formula  symmetry  system  theory  result
Cu2NiAsS4  I-42m, tetragonal  zinc-on-copper substitution (ZnCu), 1-in-8 replacement  optB88-vdW  density of states N(E) averaged over approximately EF ± 0.4 eV 0.537 states/eV per atom
cubic Laves phase YbCo2  -  neutral cobalt-on-ytterbium antisite (CoYb), 24 atoms/cell  DFT (PBEsol)  average outward displacement of the defect's nearest neighbors -0.067 angstrom; maximum host-atom displacement Δr_max 0.108 angstrom
Li3AgCd2Ge2Se6Te2  P1, triclinic  -  r2SCAN meta-GGA  ΔEf -0.69 eV per atom
L12 Fe3Ga  Pm-3m, cubic  manganese-on-iron substitution (MnFe), 1-in-24 replacement  DFT (PBEsol)  density of states N(E) averaged over approximately EF ± 0.4 eV 0.738 states/eV per atom; spin polarization around the Fermi energy -5.84 %; total magnetization of the cell 53.95 Bohr magnetons; maximum site-projected spin moment 2.405 Bohr magnetons